Computed values

With hybrid DFT (HSE06), we obtain for an atomically thin sheet of hafnium(IV) sulfide a computed band-gap energy of 1.95 eV.

Calculations on tetragonal perovskite barium metatitanate (-1% uniaxial strain along [100]) with GW (G0W0 from PBE) yield a computed band-gap energy of 3.33 eV. Experimentally, BaTiO3 (P4mm) has a band gap of 3.2 eV (undoped).